{"formula": "bare Cu(111) slab", "case": "reaction HfCp2Me2 → HfC11H13* + CH3* (HfCp2Me2 = bis(cyclopentadienyl)dimethylhafnium) at a full inhibitor layer of pyridine (bound by pyridine → C5H4N* + ½ H2; 4.7 per nm²), less one molecule per cell,, 1.48 nm² slab cell, gas phase at 10 Pa", "xc": "transition-state theory on rev-vdW-DF2//r²SCAN+rVV10", "remark": "not checked against measurements; a surface atom is drawn up, over an unknown barrier; from a constrained structure, not a true saddle; the final products' energy is unknown; with estimated vibrations", "common logarithm of the net per-site reaction rate in s⁻¹ at 150 °C, competition from other reactions ignored": -41.1, "common logarithm of the net per-site reaction rate in s⁻¹ at 250 °C, competition from other reactions ignored": -33.6, "common logarithm of the net per-site reaction rate in s⁻¹ at 350 °C, competition from other reactions ignored": -28.5}
{"formula": "amorphous HfO₂ with 6.7×10¹⁴ OH/cm²", "case": "reaction Mo(PhEt)2 → Mo(PhEt)* + PhEt (Mo(PhEt)2 = bis(ethylbenzene)molybdenum), supercell area of 1.19 nm²", "xc": "optB88-vdW//r²SCAN+rVV10", "remark": "not checked against measurements; one patch of a glass that a learned potential made", "reaction energy with the products still adsorbed, referenced to the separated reactants [eV]": -0.31, "ΔE_r for non-interacting reactants going to non-interacting products [eV]": 0.56, "energy of desorption of the volatile product [eV]": 0.86}
{"formula": "NH₂-covered SiO₂(101) in the α-cristobalite phase with an areal density of 4.9 NH₂/nm²", "case": "reaction N-H* + Hf(MeCp)2Me(OMe) → N-Hf(MeCp)2(OMe)* + CH4 (Hf(MeCp)2Me(OMe) = methoxo(methyl)bis(methylcyclopentadienyl)hafnium), supercell area of 1.63 nm²", "xc": "HSE06-D3(BJ)//r²SCAN+rVV10", "remark": "r2SCAN+rVV10 missed its lab check on barriers; the slab has a lower form; the surface is metastable, as it has a lower form", "activation energy from the adsorbed state [eV]": 1.42, "E_TS − E(separated reactants) [eV]": 0.38}
{"formula": "bare W(110)", "case": "reaction SiH3(NSi2H6) → SiH2(NSi2H6)* + H* at a full inhibitor layer of aniline (bound by aniline → C6H6N* + ½ H2; 2.7 per nm²), 1.48 nm² cell", "xc": "optB88-vdW//r²SCAN+rVV10", "remark": "not checked against measurements; the inhibitors move aside, over an unknown barrier; the top may be a constrained point on the way into the layer", "E_TS − E(separated reactants) [eV]": -0.47, "ΔE‡ shift of the TS level by the inhibitor (inhibited − uninhibited, best site on each) [eV]": 4.90}
{"formula": "OH-terminated a-MoO₃ (4.1 OH/nm²) as a model for molybdenum native oxide", "case": "reaction C2H3O2* + H2 → AcOH + H* at a full inhibitor layer of acetic acid (bound by AcOH + OH* → C2H3O2* + H2O; 4.1 per nm²), supercell area of 1.46 nm²", "xc": "HSE06-D3(BJ)//r²SCAN+rVV10", "remark": "r2SCAN+rVV10 missed its lab check on layers' densities and losses; one patch of a glass that a learned potential made; the reference surface relaxed to a lower form", "ΔE_r for non-interacting reactants going to non-interacting products [eV]": 0.45}
{"formula": "clean TiN(100)", "case": "reaction [C4H9S]* + SiH3(NSi2H6) → NSi2H6* + [C4H9S]SiH3 at a full inhibitor layer of butanethiol (bound by BuSH → C4H9S* + ½ H2; 5.6 per nm²), less one molecule per cell,, 1.78 nm² slab cell, gas phase at 10 Pa", "xc": "transition-state theory on optB88-vdW//r²SCAN+rVV10", "remark": "not checked against measurements; a higher saddle may lie on the way; an unconfirmed saddle; its electronic state is in doubt; other bonds change too; the reference layer relaxed to a lower form; with estimated vibrations", "log10 of the first-order rate constant for reaction of the adsorbed species, in s⁻¹, at 250 °C": -11.7}
{"formula": "a-Si₃N₄ slab terminated by NH₂ (4.3 nm⁻²) and NH (4.3 nm⁻²)", "case": "H2O adsorbed on a full inhibitor layer of butanoic acid (bound by nPrCOOH + NH2* → C4H7O2* + NH3; 4.3 per nm²), supercell area of 1.16 nm²", "xc": "transition-state theory on optB88-vdW//r²SCAN+rVV10", "remark": "r2SCAN+rVV10 missed its lab check on layers' densities and losses; one patch of a glass that a learned potential made; the slab has a lower form", "Arrhenius desorption activation energy of the intact molecule at 250 °C [eV]": 0.52, "log10 k_des (k_des in s⁻¹) for desorption of the intact molecule at 150 °C": 9.7, "log10 k_des (k_des in s⁻¹) for desorption of the intact molecule at 250 °C": 10.9, "log10 k_des (k_des in s⁻¹) for desorption of the intact molecule at 350 °C": 11.7, "log10 k_des (k_des in s⁻¹) for desorption of the intact molecule at 450 °C": 12.3}
{"formula": "bare Ru(0001) slab", "case": "reaction HfCl4 → HfCl4* (between the inhibitors) at a full inhibitor layer of (dimethylamino)dimethyl(octyl)silane (bound by SiMe2(nOct)(NMe2) → SiC12H28N* + ½ H2; 1.9 per nm²), 1.57 nm² slab cell, gas phase at 10 Pa", "xc": "transition-state theory on optB88-vdW//r²SCAN+rVV10", "remark": "not checked against measurements; from a constrained structure, not a true saddle; the inhibitors move aside, over an unknown barrier; the top may be a constrained point on the way into the layer; with estimated vibrations", "common logarithm of the net per-site reaction rate in s⁻¹ at 150 °C, competition from other reactions ignored": 4.2, "common logarithm of the net per-site reaction rate in s⁻¹ at 250 °C, competition from other reactions ignored": 4.1, "common logarithm of the net per-site reaction rate in s⁻¹ at 350 °C, competition from other reactions ignored": 2.6}
{"formula": "(2×1)-reconstructed Si(100) with each dimer capped by one OH and one H (OH groups all on the same side of the row)", "case": "reaction Si-H* + Ru(dmbd)(CO)3 → Si-Ru(CO)3(dmbd·H)* (Ru(dmbd)(CO)3 = tricarbonyl(2,3-dimethylbutadiene)ruthenium), supercell area of 1.18 nm²", "xc": "r²SCAN+rVV10", "H-C distance of the bond formed in the reaction, in the product geometry [angstrom]": 1.14, "Ru-Si distance of the bond formed in the reaction, in the product geometry [angstrom]": 2.55}
{"formula": "bare Mo(110)", "case": "reaction InCp → C5H4In* + H* (by C-H scission; InCp = (cyclopentadienyl)indium) at a full inhibitor layer of (dimethylamino)trimethylsilane (bound by SiMe3(NMe2) → SiC5H14N* + ½ H2; 2.0 per nm²), 1.54 nm² cell", "xc": "r²SCAN+rVV10", "remark": "the inhibitors move aside, over an unknown barrier", "reacting C-H distance at the transition state [angstrom]": 1.45, "reacting H-Mo distance at the transition state [angstrom]": 1.82, "reacting C-Mo distance at the transition state [angstrom]": 2.19}
{"formula": "(0001) facet of wurtzite-type ZnO bearing 5.6 bridging hydroxyl (OH) groups per square nanometer", "case": "HfCl4 adsorbed on a full inhibitor layer of (dimethylamino)trimethylsilane (bound by SiMe3(NMe2) + H* → SiC3H9* + C2H7N; 2.8 per nm²), supercell area of 1.44 nm²", "xc": "transition-state theory on optB88-vdW//r²SCAN+rVV10", "remark": "not checked against measurements; it binds more strongly between the inhibitors; rates may be too high at low temperature; the polar slab has an unscreened field; with estimated vibrations", "log10 k_des (k_des in s⁻¹) for desorption of the intact molecule at 150 °C": 12.5}